Computed values

We ran r2SCAN+rVV10 on LaPtSb [P3m1] and found that its states at Fermi level with spin-orbit coupling is 0.40 per eV per atom.
When SrCaSn [Pnma, #62] is calculated with GW (G0W0 from r2SCAN), the calculated least direct gap is 0.84 eV, the quasiparticle weight at valence top is 0.73, the quasiparticle weight at conduction bottom is 0.74, the calculated band gap with spin-orbit coupling is 0.80 eV and the calculated least direct gap with spin-orbit coupling is 0.80 eV.
When HfTiCu [I4mm, #107] is calculated with r2SCAN meta-GGA, the colour CIELAB (L*) is 81, the colour CIELAB (a*) is -1, the colour CIELAB (b*) is 0.00 and the colour CIELAB (C*) is 1.
We ran r2SCAN+rVV10 on HgSn2I4 [R-3m] and found that its electron effective mass is 0.34 m_e.